Q: What does r²SCAN+rVV10 give for non-crystalline Sb29Te71 (remark: a learned potential made the glass)?
A: The specific heat capacity in the harmonic approximation at 100 K is 0.170 kJ/(kg K), the specific heat capacity in the harmonic approximation at 150 K is 0.184 kJ/(kg K), the specific heat capacity in the harmonic approximation at 200 K is 0.190 kJ/(kg K), the specific heat capacity in the harmonic approximation at 250 K is 0.193 kJ/(kg K), the specific heat capacity in the harmonic approximation at 300 K is 0.194 kJ/(kg K) and the specific heat capacity in the harmonic approximation at 400 K is 0.196 kJ/(kg K).

Task: estimate the r²SCAN+rVV10 result for non-crystalline K2O-doped SiO2 (17 mol% K2O) (remark: a learned potential made the glass).
Answer: specific heat capacity in the harmonic approximation at 100 K 0.322 kJ/(kg K), specific heat capacity in the harmonic approximation at 150 K 0.457 kJ/(kg K), specific heat capacity in the harmonic approximation at 200 K 0.566 kJ/(kg K), specific heat capacity in the harmonic approximation at 250 K 0.656 kJ/(kg K), specific heat capacity in the harmonic approximation at 300 K 0.731 kJ/(kg K) and specific heat capacity in the harmonic approximation at 400 K 0.845 kJ/(kg K)